Simulation summary

cubic ordered In0.25Al0.75P [P-43m, no. 215], Sc dopant on an In site, ordered alloy by DFT (r2SCAN) => Sc–P nearest-neighbour bond length for charge 0 2.54 Å, Sc off-site displacement, q = 0 0.01 Å